compound	symmetry	system	method	remark	result
Ca2ZnSO6	R-3	-	PBEsol	-	formation energy from the elements -2.01 eV/atom
SbSe2	C2/m	-2% biaxial strain in the (001) plane	r²SCAN+D3(BJ)	-	computed minimum direct band gap 1.086 eV
YPo	R-3m	-	TM	-	formation energy from the elements -1.01 eV/atom
ZnPd₅Zr	P4/mmm, no. 123	-	r²SCAN	-	formation energy from the elements -0.61 eV/atom
Ni₂UP₂	I4/mmm, no. 139	+1.5% uniaxial strain parallel to [110]	PBEsol	-	spin polarization P close to the Fermi level 42.58 %; largest atomic spin magnetic moment 1.407 Bohr magnetons; strain energy 1.719 meV per atom; uniaxial stress (+ tensile, − compressive) 2.828 GPa
Al₃Pd₂Y	P6/mmm, no. 191	-	PET-OMAD-S (machine-learned potential)	-	formation energy from the elements -0.87 eV/atom
Ga₂Mn₅Ge	I4̄m2, no. 119	under biaxial strain of +2% in the (001) plane	HSE12s	not the ground state; doubtful: the result may owe much to the strain of another method's geometry	density of electronic states g(E) within roughly 0.4 eV on either side of the Fermi level 0.395 states/eV per atom; largest atomic spin magnetic moment 4.187 Bohr magnetons
KTlS	Pnma, no. 62	-	r²SCAN	-	ρ 5.002 g/cm^3; average nearest-neighbor distance ⟨d_NN⟩ 2.950 angstrom; unit-cell edge length a 7.293 angstrom; length of lattice vector b 4.831 angstrom; c-axis lattice parameter 10.38 angstrom; mean bond length between the Tl site and its 11 nearest neighbours 3.551 angstrom
ScLuGe₂O₇	C2, no. 5	-	r²SCAN	-	mean bond length between the Lu site and its 6 nearest neighbours 2.247 angstrom
YGe₂	I4₁/amd, no. 141	-	r²SCAN	-	density of electronic states g(E) within roughly 0.2 eV on either side of the Fermi level 0.323 states/eV per atom; G_VRH 25.42 GPa; polycrystalline Young's modulus (Hill) 68.67 GPa; C11 133.0 GPa; C12 53.93 GPa; C13 46.04 GPa
AlVCo	I4mm, no. 107	-	LDA	-	density of electronic states g(E) within roughly 0.2 eV on either side of the Fermi level 0.966 states/eV per atom; average band velocity magnitude at E_F 2.009 10⁵ m/s
NO₂	P1̄, no. 2	at a pressure of 1.5 GPa	HSE06+D3	-	electron effective mass 2.32 m0